First-principles data

Formula  Symmetry  Theory  Calculated bandgap [eV]
tetragonal ZrTiPd2Cu2In2  P-4m2, tetragonal  HSE03+SOC  0.00